transition-state theory on r2SCAN+rVV10 gives the reaction MoCl5 → MoCl4* + Cl* on non-crystalline SiO2 with 4.1 surface OH groups per square nanometer (surface cell area 1.45 nm², p = 10 Pa) (remark: this method missed its lab check on sticking probabilities; one patch of a glass that a learned potential made; the slab has a lower form; with estimated vibrations) a log10 of the net rate per site in s⁻¹, ignoring competing reactions (150 °C) of -24.7, a log10 of the net rate per site in s⁻¹, ignoring competing reactions (250 °C) of -20.1, a log10 of the net rate per site in s⁻¹, ignoring competing reactions (350 °C) of -17.0 and a log10 of the net rate per site in s⁻¹, ignoring competing reactions (450 °C) of -14.7.
transition-state theory on optB88-vdW//r2SCAN+rVV10 predicts that the reaction [C7H5O2]* + MoCl5 → Cl* + [C7H5O2]MoCl4 at a full inhibitor layer of benzoic acid (bound by PhCOOH + NH2* → C7H5O2* + NH3; 4.3 per nm²) on amorphous Si3N4, surface groups: 4.3 NH2/nm² + 4.3 NH/nm² (surface cell area 1.16 nm², p = 10 Pa) (remark: not checked against measurements; from a constrained structure, not a true saddle; its edge-sharing tetrahedra may be unusually reactive; one patch of a glass that a learned potential made; the final products' energy is unknown; the slab has a lower form; with estimated vibrations) has a log10 of the net rate per site in s⁻¹, ignoring competing reactions (250 °C) of -36.0, a log10 of the net rate per site in s⁻¹, ignoring competing reactions (400 °C) of -28.4 and a log10 of the net rate per site in s⁻¹, ignoring competing reactions (550 °C) of -23.6.
transition-state theory on r2SCAN+rVV10 gives the reaction Ta(NtBu)(NMe2)3 → Ta(NMe2)3* + NtBu* (Ta(NtBu)(NMe2)3 = (tert-butylimido)tris(dimethylamido)tantalum) on bare W(110) surface (surface cell area 1.13 nm², p = 10 Pa) (remark: this method missed its lab check on sticking probabilities; crowded by its periodic images; with estimated vibrations) a log10 of the net rate per site in s⁻¹, ignoring competing reactions (150 °C) of 3.6, a log10 of the net rate per site in s⁻¹, ignoring competing reactions (250 °C) of 4.1, a log10 of the net rate per site in s⁻¹, ignoring competing reactions (350 °C) of 4.0 and a log10 of the net rate per site in s⁻¹, ignoring competing reactions (450 °C) of 4.0.
transition-state theory on optB88-vdW//r2SCAN+rVV10 gives the reaction [C5H14NSi]* + AlMe3 → Me* + [C5H14NSi]AlMe2* (AlMe3 = trimethylaluminium) at a full inhibitor layer of (dimethylamino)trimethylsilane (bound by SiMe3(NMe2) → SiC5H14N* + ½ H2; 1.9 per nm²) on bare Ru(0001) surface (surface cell area 1.57 nm², p = 10 Pa) (remark: not checked against measurements; an unconfirmed saddle; other bonds change too; with estimated vibrations) a log10 of the net rate per site in s⁻¹, ignoring competing reactions (150 °C) of -9.2, a log10 of the net rate per site in s⁻¹, ignoring competing reactions (250 °C) of -7.7 and a log10 of the net rate per site in s⁻¹, ignoring competing reactions (350 °C) of -7.2.
transition-state theory on r2SCAN+rVV10 predicts that the reaction [C6H6N]* + Ru(tmm)(CO)3 → [C6H6N]Ru(tmm)(CO)2* + CO (Ru(tmm)(CO)3 = tricarbonyl(trimethylenemethane)ruthenium) at a full inhibitor layer of aniline (bound by aniline + OH* → C6H6N* + H2O; 4.2 per nm²) on non-crystalline HfO2 with 6.7 surface OH groups per square nanometer (surface cell area 1.19 nm², p = 10 Pa) (remark: not checked against measurements; from a constrained structure, not a true saddle; one patch of a glass that a learned potential made; the final products' energy is unknown; with estimated vibrations) has a log10 of the net rate per site in s⁻¹, ignoring competing reactions (150 °C) of -46.8, a log10 of the net rate per site in s⁻¹, ignoring competing reactions (250 °C) of -38.0 and a log10 of the net rate per site in s⁻¹, ignoring competing reactions (350 °C) of -31.9.
transition-state theory on r2SCAN+rVV10 gives the reaction InMe3 → InC2H6* + CH3* (InMe3 = trimethylindium) on non-crystalline Al2O3 with 7.2 surface OH groups per square nanometer (surface cell area 1.11 nm², p = 10 Pa) (remark: this method missed its lab check on sticking probabilities; includes a surface proton's move; one patch of a glass that a learned potential made; the product can fall back, so it assumes a further step that takes 1 s; the slab has a lower form) a log10 of the net rate per site in s⁻¹, ignoring competing reactions (150 °C) of 0.3, a log10 of the net rate per site in s⁻¹, ignoring competing reactions (250 °C) of -2.1, a log10 of the net rate per site in s⁻¹, ignoring competing reactions (350 °C) of -4.2 and a log10 of the net rate per site in s⁻¹, ignoring competing reactions (450 °C) of -5.8.